compound, symmetry, system, method, band gap used in the calculation (HSE06 with spin-orbit coupling) [eV]
monoclinic SrBiO3, "P21/c, monoclinic", -, r2SCAN's bands fitted to HSE06's (with spin-orbit coupling), 1.06
tetragonal AgCuIn10S16, "P-4m2, tetragonal", -, r2SCAN's bands fitted to HSE06's (with spin-orbit coupling), 0.95
tetragonal ordered MgTe0.8S0.2, "I-4m2, tetragonal", -, r2SCAN's bands fitted to HSE06's (with spin-orbit coupling), 2.78
CsInI2, P21/c, -, r2SCAN's bands fitted to HSE06's (with spin-orbit coupling), 2.33
tetragonal ordered AgIn0.5Ga0.5S2, "I-4, tetragonal", -, r2SCAN's bands fitted to HSE06's (with spin-orbit coupling), 1.83
tetragonal AgZn2AlTe4, "I-42m, tetragonal", -, r2SCAN's bands fitted to HSE06's (with spin-orbit coupling), 1.78
tetragonal Tl2HgSnSe4, "I-42m, tetragonal", -, r2SCAN's bands fitted to HSE06's (with spin-orbit coupling), 0.91
monoclinic Sc3InS6, "C2/c, monoclinic", "temperature: 600, bands: hse06, carriers: holes, doping: 19", r2SCAN's bands fitted to HSE06's (with spin-orbit coupling), 2.19
orthorhombic MgHg2S3, "Imm2, orthorhombic", "temperature: 600, bands: hse06, carriers: electrons, doping: 19", r2SCAN's bands fitted to HSE06's (with spin-orbit coupling), 1.53
monoclinic Sr4Cu2O7, "C2/m, monoclinic", "temperature: 900, bands: hse06, carriers: electrons, doping: 19", r2SCAN's bands fitted to HSE06's (with spin-orbit coupling), 2.05
monoclinic LaCoN3, "C2/m, monoclinic", -, r2SCAN's bands fitted to HSE06's (with spin-orbit coupling), 1.36
CuMgInTe3, C2221, "temperature: 600, bands: hse06, carriers: holes, doping: 19", r2SCAN's bands fitted to HSE06's (with spin-orbit coupling), 1.23